Simulation summary

## Pb2SeTe in I4_1/amd, (100) surface plane, 12.6-Å-thick slab
HSE06 results
IP: 4.77 eV

## Zr2N2O in I4/mmm, (100) surface plane, 10.0-Å-thick slab
SevenNet-l3i5 (machine-learned potential) results
surface formation energy: 0.89 J m⁻²

## PtSeTe in P-3m1, neutral Pt vacancy (next to 6 Te), 36-atom cell
r2SCAN results
average DOS within approximately ±0.4 eV of the Fermi level: 0.382 states/eV per atom

## FeRbCs2F6 in Fm-3m
r²SCAN+rVV10 results
average volume per atom: 19.1 Å^3/atom